DFT results

bare a-Al2O3, surface Al atom (bonded to 3 O, and to Cl of the adsorbate; 0.2 Å below the adsorbate-free surface's top heavy atom) beside intact adsorbed BCl3, coverage 0.90 per nm² / HSE06 ΔSCF on r²SCAN+rVV10 geometries (remark: its lab check passed, but had no case like this; one small patch, and a learned potential made the glass; at best metastable, as a reacted form is lower; a bond of the surface opens) / Al 2p3/2 core-level shift with respect to the substrate line: -0.51 eV